Calculated properties

| Formula | Symmetry | Case | Theory | Theoretical direct gap E<sub>g</sub>,dir [eV] |
|---|---|---|---|---|
| LuHf2NbO8 | I-4 | - | r²SCAN | 3.888 |
| GaNaGeO<sub>4</sub> | I-4 | - | DD-PBE0 | 6.948 |
| Al<sub>4</sub>Ga<sub>4</sub>TeSe<sub>7</sub> | P3m1 | uniaxially strained by +2% along [11-20] | r2SCAN+D3(BJ) | 1.370 |
| HgCN2 | I-42d | - | HSE06 | 3.707 |